Within DFT (r2SCAN), a-Ga-Zn-O (Ga:Zn = 1:5) containing an Cl_i defect (charge -1, as a chloride ion, with Cl bonded to Zn at 2.38 Å, Zn at 2.41 Å, Zn at 2.67 Å) (remark: a learned potential made the glass) is found to have a highest defect-mode frequency in the harmonic, fixed-host approximation of 253 cm^-1 and a Bader charge of that Cl of -0.66 e.